Computed values

| compound | space group | theory | remark | heat of formation [eV/atom] |
|---|---|---|---|---|
| Ag1 Cu7 | No. 123 | PET-OMat-S (machine-learned potential) | - | 0.04 |
| VGaO2 | R-3m | r2SCAN meta-GGA | - | -1.88 |
| CaMg2CdTeSe3 | Immm | PET-MAD-S 1.6 (machine-learned potential) | - | -1.30 |
| Ba2 O9 V3 | No. 4 | r2SCAN+rVV10 | - | -3.00 |
| As2 K1 Na1 Rb4 | No. 187 | PET-OMat-S (machine-learned potential) | - | -0.29 |
| Ca1 Co1 Ge2 Ni1 | No. 119 | HSE06 hybrid DFT | doubtful: it includes the strain energy of another functional's geometry | -0.47 |
| A15 Ta3Sn | - | HSE06 hybrid DFT | doubtful: it includes the strain energy of another functional's geometry | -0.13 |
| Ag1 Cu1 S2 Se1 Sn1 | No. 4 | DFT-LDA | doubtful: it includes the strain energy of another functional's geometry | -0.29 |
| Cu1 Ni1 S4 | No. 15 | r2SCAN meta-GGA | doubtful: it includes the strain energy of another functional's geometry | -0.20 |
| MoPt2S5Te | Cm | DFT-LDA | doubtful: it includes the strain energy of another functional's geometry | -0.44 |
| VW2Cr3 | P4/mmm | MACE-MPA-0 (machine-learned potential) | - | -0.03 |
| Sb2SeTe2 | P21/m | PET-MAD-S 1.6+D3(BJ) (machine-learned potential) | - | -0.18 |
| Au3 Bi2 Sb1 | No. 63 | r2SCAN meta-GGA | - | -0.01 |
| Cu1 In1 Sn1 | No. 129 | DFT-LDA | doubtful: it includes the strain energy of another functional's geometry | -0.02 |
| Ga3 Ge1 Ta4 V4 | No. 10 | PET-OMat-S (machine-learned potential) | - | -0.22 |
| Au8 Ge1 | No. 139 | r2SCAN meta-GGA | - | 0.07 |
| Au6 Cu1 In2 | No. 136 | HSE06 hybrid DFT | doubtful: it includes the strain energy of another functional's geometry | -0.14 |
| Ca1 Li1 Sn1 | No. 187 | WC | doubtful: it includes the strain energy of another functional's geometry | -0.64 |
| Ag3 Sn4 | No. 12 | r2SCAN+SOC | doubtful: it includes the strain energy of another functional's geometry | 0.11 |
| Ge1 Si1 Ti10 | No. 12 | r2SCAN+D3(BJ)-ATM+SOC | - | -0.29 |
| Ca2LaInSe3S | Pm | HSE06 hybrid DFT | - | -1.81 |
| LiNbO3-type ZnSnO3 | R3c | DFT-LDA | - | -1.93 |
| Mg1 Mo1 Ti2 | No. 123 | WC | doubtful: it includes the strain energy of another functional's geometry | -0.02 |
| Ge1 Pd1 Zr1 | No. 62 | PET-OMat-S (machine-learned potential) | - | -0.90 |